DFT results

With r2SCAN on HSE06 geometries, we obtain for In on Ge's site next to a vacancy of Ge in diamond-cubic Ge in Fd-3m (at the measured lattice, charge 0, spin 1/2, about C2h symmetry, nucleus: Ge with 4 Ge at 2.45 to 2.48 Å, 4.16 Å from the atom with the most spin, mean of 2 alike) (remark: probably depends on the cell's size; sensitive to the k-mesh; rough, as it's sensitive to the k-mesh; the isotropic part lacks core polarization) an isotropic ⁷³Ge hyperfine coupling a of -12.0 MHz and an axial ⁷³Ge hyperfine coupling b (A∥ = a + 2b) of -0.81 MHz.